First-principles data

Compound	Symmetry	Case	Method	Remark	Result
Li4SeO5	C2/c	(001) surface, 7.8 Å film	DFT-PBEsol	-	surface energy 0.63 J m-2
WTi<sub>2</sub>SeTe<sub>5</sub>	Cm, no. 8	-	HSE12	-	density of states within about 0.4 eV of the Fermi energy 0.410 states/eV per atom
Al<sub>5</sub>CuHf	P4/mmm, no. 123	-	HISS	-	density of states within about 0.4 eV of the Fermi energy 0.334 states/eV per atom
ScY<sub>3</sub>Mg<sub>2</sub>	P4/mmm, no. 123	Sc<sub>Mg</sub> (q = 0), 54-atom supercell	DFT-r2SCAN	doubtful: the result may have an error that comes from the set-up or the analysis	mean outward relaxation of the nearest neighbours around the defect -0.021 Å
ZnNi<sub>4</sub>	-	(110)-oriented film, ≈12-Å-thick layer, film plane {210} in the underlying cubic frame, outermost Ni exchanged for Cu	BEEF-vdW	-	density of states within about 0.2 eV of the Fermi energy 1.069 states/eV per atom; spin polarization near the Fermi level -51.67 %; largest local spin magnetic moment μ<sub>spin</sub> 0.351 μB
In3Ga5P2As6	C2	neutral Ga-on-In antisite (next to 3 As and 1 P), 32-atom cell, from the pure elements	DFT-HSE06	doubtful: it includes the strain energy of another functional's geometry	E<sub>f</sub> -0.28 eV
ordered Sn<sub>0.5</sub>Ge<sub>2.5</sub>C	Cm, no. 8	N<sub>C</sub> (next to 2 Ge and 2 Sn), substituted fraction x = 1/8	DFT-r2SCAN	-	density of states within about 0.4 eV of the Fermi energy 0.133 states/eV per atom
TmSeO<sub>3</sub>Cl	Pnma, no. 62	-	HISS	-	net magnetization 0.33 Bohr magnetons per atom
GaIn<sub>2</sub>BAs<sub>4</sub>	Pmm2, no. 25	S<sub>As</sub> (next to 2 B), substituted fraction x = 1/16	PBEsol+D3	doubtful: the moment doesn't fit the electron count, so bands are partly filled on this k-mesh	total spin moment per cell 0.748 μB; largest local spin magnetic moment μ<sub>spin</sub> 0.394 μB
InNaRb<sub>2</sub>F<sub>6</sub>	Fm-3m, no. 225	Li<sub>i</sub> (q = 0), 30-atom supercell, referenced to the pure elements	SevenNet-0 (machine-learned potential)	doubtful	E<sub>f</sub> -1.22 eV
La<sub>6</sub>C<sub>2</sub>N (010)	C2/m, no. 12	thickness t = 3.6 Å	DFT-PBEsol	-	surface energy 0.78 J m-2
ZnAgGd<sub>2</sub> (110)	P4/mmm, no. 123	thickness t = 10.1 Å	HISS	-	density of states within about 0.2 eV of the Fermi energy 0.666 states/eV per atom; spin polarization near the Fermi level 24.48 %; largest local spin magnetic moment μ<sub>spin</sub> 7.377 μB
ZrScBa<sub>2</sub>O<sub>6</sub>	Fm-3m, no. 225	Ti<sub>Zr</sub>, substituted fraction x = 1/4	MS0	doubtful: it includes the strain energy of another functional's geometry	substitutional energy 0.74 eV
Na<sub>3</sub>AsS<sub>4</sub>	Pmn2<sub>1</sub>, no. 31	-	DFT-HSE06	-	median energy of optical excitations 7.915 eV
Mg7In2	P-31m	neutral Mg-on-In antisite, 27-atom cell	DFT-r2SCAN	-	mean outward relaxation of the nearest neighbours around the defect -0.005 Å; largest displacement of a host atom 0.090 Å
Hf<sub>5</sub>Sc<sub>3</sub>N<sub>8</sub>	R-3m, no. 166	V<sub>Hf</sub> (q = 0) (site 2 of 3), 32-atom supercell	DFT-r2SCAN	-	mean outward relaxation of the nearest neighbours around the defect 0.122 Å; largest displacement of a host atom 0.126 Å
PbGaV<sub>4</sub>	P4/mmm, no. 123	-	DFT-PBEsol	-	theoretical band gap 0.00 eV
Ga<sub>3</sub>InAl<sub>2</sub>PAs<sub>5</sub>	R3, no. 146	-	DFT-r2SCAN	-	volume per atom 23.2 Å3/atom
Al<sub>6</sub>NiCo<sub>5</sub> (100)	P2/m, no. 10	thickness t = 18.0 Å	DFT-HSE06	-	theoretical band gap 0.00 eV
Ni<sub>5</sub>Pd (11-20)	P-6m2, no. 187	thickness t = 6.3 Å	DFT-r2SCAN	-	net magnetization 0.74 Bohr magnetons per atom
tetragonal GaAlIn2Ni12	I4/mmm	-	BEEF-vdW	doubtful: it includes the strain energy of another functional's geometry	mixing energy relative to Ni<sub>6</sub>InGa and Ni<sub>6</sub>InAl in the P4/mmm structure 0.744 meV per atom
MgLi<sub>3</sub>La<sub>6</sub>Sr<sub>2</sub>	I4mm, no. 107	-	DFT-r2SCAN	-	volume per atom 35.7 Å3/atom
Ni3In2Se2	R-3m	-	DFT-r2SCAN	-	density of states within about 0.4 eV of the Fermi energy 0.475 states/eV per atom
NiRh<sub>2</sub>	P-3m1, no. 164	-	MACE-MPA-0 (machine-learned potential)	without LO-TO splitting	top zone-centre optical mode 259 cm^-1
CuPt<sub>3</sub> (10-10)	R-3m, no. 166	thickness t = 3.9 Å	DFT-r2SCAN	-	surface energy 1.92 J m-2
WLuO<sub>4</sub> (010)	P2/c, no. 13	thickness t = 5.5 Å	HSE03	doubtful: it includes the strain energy of another functional's geometry	surface energy 0.78 J m-2
TlRb<sub>2</sub>Br<sub>3</sub> (001)	Immm, no. 71	thickness t = 21.5 Å	r2SCAN+rVV10	-	VBM depth below vacuum 5.12 eV
Ag6InSn	P-6m2	Ga substituting for Sn, 1 in 6	DFT-PBEsol	-	density of states within about 0.4 eV of the Fermi energy 0.286 states/eV per atom
Al<sub>2</sub>MgO<sub>4</sub>	I4<sub>1</sub>/amd, no. 141	Se<sub>Al</sub>, substituted fraction x = 1/8	HSEsol	-	theoretical largest gap near E<sub>F</sub> 1.985 eV; theoretical HOMO-LUMO energy gap ΔE<sub>HL</sub> 1.985 eV; total spin moment per cell 1 μB; largest local spin magnetic moment μ<sub>spin</sub> 0.450 μB
MnFe5Al6	Cmmm	(010) surface, 6.1 Å film	HSEsol	-	theoretical band gap 0.00 eV
FePt5Zn4	P4/mmm	-	BEEF-vdW	doubtful: it includes the strain energy of another functional's geometry	ΔE<sub>f</sub> -0.46 eV atom⁻¹
ordered W<sub>0.75</sub>Mo<sub>0.25</sub>	P4/mmm, no. 123	Mo<sub>W</sub> (q = 0) (next to 4 Mo and 4 W), 32-atom simulation cell, W-rich chemical potentials	DFT-r2SCAN	-	E<sub>f</sub> 0.03 eV